Calculated properties

Compound & Case & Functional & Remark & Thermodynamic threshold energy at 0 K [eV] \\
\hline
the gas-phase dissociative electron attachment e⁻ + [CuH]2 → CuH⁻ + CuH & - & B2GP-PLYP-D3(BJ)//ωB97X-D3(BJ) & not checked against measurements & 1.00 \\
the gas-phase dissociative ionization e⁻ + Ti(OMe)2 → Ti(OMe) + OCH3⁺ (rearranged) + 2 e⁻ & - & CCSD(T)//ωB97X-D3(BJ) & not checked against measurements; a ground state's spin is unsure & 12.41 \\
gas-phase ion-pair formation e⁻ + GeF4(NCMe) → GeF4⁻ + MeCN⁺ + e⁻ & NCMe: acetonitrile & ωB97M-V//ωB97X-D3(BJ) & not checked against measurements & 10.69 \\
gas-phase dissociative electron attachment e⁻ + InH(OtBu) → InH + OtBu⁻ & - & ωB97M-V//ωB97X-D3(BJ) & not checked against measurements & 0.12 \\